First-principles data

r2SCAN+rVV10 run on freestanding ZrO₂ membrane with (100) faces and 6 cation layers, derived from the polar oIII polymorph (Pca2_1), polar axis along c, under -3% biaxial strain, clean surfaces (remark: not checked against measurements) finished: average bond distance in metal layer 1 counting inward from the surface (mean of top and bottom) = 2.038 Å, average bond distance in metal layer 2 counting inward from the surface (mean of top and bottom) = 2.107 Å, average bond distance in metal layer 3 counting inward from the surface (mean of top and bottom) = 2.121 Å
r2SCAN+rVV10 run on M-phase (P21/c) HfO₂ (111) film with 5 layers of metal ions and vacuum on both sides, bare surfaces (remark: not checked against measurements) finished: average bond distance in metal layer 1 counting inward from the surface (mean of top and bottom) = 2.100 Å, average bond distance in metal layer 2 counting inward from the surface (mean of top and bottom) = 2.122 Å, average bond distance in metal layer 3 counting inward from the surface (mean of top and bottom) = 2.122 Å